Calculated properties

When H interstitial close to the Ge(111)/GeO2 interface (6.2 Å into the Ge from interface 1, bonded to 2 Ge at charge +1, bonded to 1 Ge at charge -1) is calculated with r2SCAN meta-GGA (remark: one site in one model; one charge is only metastable; the same calculation in HSE06 missed its lab check), the transition level above valence band of Ge (+1/0) is 0.27 eV.